YTaPt2 (space group Amm2) / SevenNet-0 (machine-learned potential) / bulk modulus 160 GPa